First-principles data

Task: estimate the PBEsol on HSE06 geometries result for a chromium-on-aluminum substitution (Cr_Al) in alpha-aluminium oxide in R-3c (Q = -1, S = 2, ~C1).
Answer: net spin on all the Al atoms 0.06 electrons, net spin on all the Cr atoms 3.55 electrons and net spin on all the O atoms 0.40 electrons